Calculated properties

formula & space group & system & method & remark & result \\
\hline
bare Pt(111) & - & ordered monolayer of the phosphonic acid C11H23O3P (R-PO(OH)2 → RPO3H* + ½ H2, R = undec-10-enyl) & BEEF-vdW on rev-vdW-DF2 geometries & not checked against measurements; a small difference, which magnifies errors; at one density or more, includes a rearrangement of the surface & ΔE per added molecule (4.28 → 5.00 molecules/nm², ΔE < 0 favorable) -0.4 eV \\
cubic NiSi$_2$ (nickel disilicide) & Fm-3m, No. 225 & beryllium substituting for nickel (Be$_\text{Ni}$), chemical potentials bounded by the elemental phases or spontaneous vacancy formation, competing compounds not considered & RPBE on r²SCAN geometries & not checked against measurements & solution energy of Be under Ni-rich conditions, relative to bulk Be 1.94 eV; solution energy of Be under Si-rich conditions, relative to bulk Be 1.00 eV \\